With RPBE, we obtain for a lone Ru adatom on Mo(110) with Ru substituting for one in four surface-layer atoms (remark: not checked against measurements; the added element's arrangement is assumed) an Ed (hopping, easiest direction) of 0.815 eV.

With r2SCAN+rVV10, we obtain for an isolated Mn adatom on Ni(111) (remark: this method missed its lab check on barriers) an Ed (hopping, easiest direction) of 0.075 eV.

With PBEsol, we obtain for a lone Ir adatom on a single pseudomorphic Ir layer supported on Cu(111) (remark: not checked against measurements; the adatom is partly embedded, or the surface buckles under it; the added element's arrangement is assumed) an Ed (hopping, easiest direction) of 0.529 eV and an activation barrier for atomic exchange between the adatom and the surface layer of 0.882 eV.

Calculations on a single H adatom on bare tetragonal W2N(001), of the β-Mo2N type with r2SCAN+rVV10 (remark: this method missed its lab check on barriers; the slab's magnetism may be an artefact; the surface is metastable, as it has a lower form) yield an Ed (hopping, easiest direction) of 0.367 eV.

Calculations on a single Cu adatom on Ru(0001) with Zr in a quarter of its top layer with RPBE (remark: not checked against measurements; the added element's arrangement is assumed) yield an Ed (hopping, easiest direction) of 0.556 eV.

With RPBE, we obtain for a single Mo adatom on a single pseudomorphic layer of Ir on Rh(111) (remark: not checked against measurements; the added element's arrangement is assumed) an Ed (hopping, easiest direction) of 0.520 eV.

Calculations on an adsorbed Ti monomer on two Ti monolayers grown pseudomorphically on Ta(110) with r2SCAN+rVV10 (remark: not checked against measurements; the added element's arrangement is assumed) yield an Ed (hopping, easiest direction) of 0.235 eV and a hopping diffusion barrier E_hop along the next-easiest direction after the easiest of 0.319 eV.

Calculations on one Ta adatom on O/TiN(111) (θ_O = 1 ML, O on the sites of the next N layer) with rev-vdW-DF2 (remark: the same calculation in r2SCAN+rVV10 missed its lab check on barriers; an idealized termination) yield an Ed (hopping, easiest direction) of 1.211 eV.